Calculated properties

Compound	Symmetry	Case	Method	Remark	Result
Ni6Zn2C	Fm-3m	(111) face, 12.5 Å film	DFT (PBEsol)	-	work function Φ 5.28 eV
CsHO	Pnma	(100) face, 4.4 Å film	HISS+SOC	-	E_vac − E_CBM 0.65 eV
Ba2UCuO6	I4/m	H substituting for O (4-fold site), 1 in 18	DFT (PBEsol)	-	substitution energy E_sub 3.06 eV
In2TeMoO8	Cmmm	-	PBEsol+DMFT	-	largest screened d-shell local moment in the paramagnetic phase 0.493 μ_B; largest instantaneous d-electron local moment 1.607 μ_B; m*/m_band 1.464
Au3Cu4InSn8	P3m1	V_Cu⁰ (site 2 of 4), 48-atom cell	DFT (PBEsol)	-	density of electronic states g(E) within roughly 0.4 eV on either side of the Fermi level 0.420 states/eV per atom
Pt2AuSn4	R-3m	(10-11) surface, 11.3 Å film	BEEF-vdW	-	work function Φ 4.48 eV
TiTe (titanium monotelluride)	Pnma	-	DFT (PBEsol)	-	enthalpy of formation -0.74 eV per atom
RhCu2Al3	P4/mmm	Ge substituting for Al (next to 6 Al, 4 Cu and 4 Rh), 1 in 12	SevenNet-l3i5 (machine-learned potential)	-	substitution energy E_sub 1.09 eV
FeCoPt2	I4/mmm	V_Fe⁰, 32-atom cell	DFT (PBEsol)	-	density of electronic states g(E) within roughly 0.4 eV on either side of the Fermi level 0.956 states/eV per atom; spin polarisation in the vicinity of the Fermi level -37.00 %; net μ_spin per cell 40.99 μ_B; highest spin magnetic moment among all atomic sites 3.024 μ_B
Hf3NbC2Si2	P3m1	-	PET-OMat-S (machine-learned potential)	-	bulk elastic modulus 170 GPa
RhPdNiAl	F-43m	-	hybrid DFT (HSE06)	-	density of electronic states g(E) within roughly 0.4 eV on either side of the Fermi level 0.576 states/eV per atom; spin polarisation in the vicinity of the Fermi level -75.11 %; highest spin magnetic moment among all atomic sites 1.109 μ_B
SrMgAu2Zn2	P-3m1	-	PET-OMAD-S (machine-learned potential)	-	average volume per atom 20.5 A^3/atom
AuCuSi2	P2/m	-	DFT (PBEsol)	-	lattice constant a 3.873 angstrom; b-axis length 4.100 angstrom; lattice parameter c 4.368 angstrom
VCr2Mn3	P4/mmm	(101) surface, 8.0 Å film	r2SCAN+rVV10	-	γ_surf 3.97 J/m^2
CdIn2O4 (cadmium indate)	I41/amd	H_O, 1 in 16	DFT (PBEsol)	-	calculated largest energy gap near the Fermi level 1.508 eV; calculated E_LUMO − E_HOMO 0.000 eV
SrBPO5 (strontium borophosphate)	P3121	H_i⁰, 24-atom cell	optB88-vdW	-	net μ_spin per cell 1 μ_B
HfCu4Zn4	I4/mmm	(110) face, 11.9 Å film	DFT (PBEsol)	-	density of electronic states g(E) within roughly 0.2 eV on either side of the Fermi level 0.448 states/eV per atom
CsCO3	R-3c	(11-20) face, 11.9 Å film	BEEF-vdW	-	work function Φ 6.21 eV
Ba2CdB2O6	-	(100) film, about 8 Å thick, with Ca for the outermost Ba	hybrid DFT (HSE06)	-	ionisation energy 6.34 eV
Y4HfC4N	I4/m	-	DFT (r2SCAN)	-	average volume per atom 15.2 A^3/atom
Co3Pt4Ni	I4/mmm	(100) surface, 7.5 Å film	DFT (r2SCAN)	-	γ_surf 2.20 J/m^2
Pb3Sn3Se2Te4	P-1	-	hybrid DFT (HSE06)	-	calculated largest energy gap near the Fermi level 0.457 eV; calculated E_LUMO − E_HOMO 0.457 eV
Pd4Cu5	I4/mmm	(110) surface, 11.3 Å film	hybrid DFT (HSE06)	-	density of electronic states g(E) within roughly 0.2 eV on either side of the Fermi level 0.294 states/eV per atom
TaFeGe	P-62m	-	DFT (r2SCAN)	-	average volume per atom 13.9 A^3/atom
Fe5Ga2Si	I4/mmm	-	SevenNet-0 (machine-learned potential)	-	enthalpy of formation -0.27 eV per atom
HfNb2Sb	Cmcm	(001) face, 5.3 Å film	DFT (r2SCAN)	-	work function Φ 3.78 eV
Cd9Hg6TeSe14	Cm	-	HSEsol	-	calculated largest energy gap near the Fermi level 0.622 eV; calculated E_LUMO − E_HOMO 0.622 eV
Ga4Al2AsSb5	C2	-	SCAN	doubtful: it includes the strain energy of another functional's geometry	enthalpy of formation -0.21 eV per atom
CaGaI3	C2/m	(110) face, 12.9 Å film	DFT (r2SCAN)	-	average distance from each atom to its closest neighbor 3.066 angstrom; distance between the top and bottom atomic planes of the slab 12.32 angstrom; minimum distance between any two atoms 2.897 angstrom
Rb2PdCl3I	Amm2	(110) face, 6.2 Å film	WC	-	calculated energy band gap 1.37 eV
Hf3VS2Se6	Cm	sheet, 2 layers	r2SCAN+D3(BJ)-ATM	-	work function Φ 5.91 eV
HgZnSe2	Pna21	-	r2SCAN+D4	-	hole effective mass (harmonic mean over directions) 0.157 m0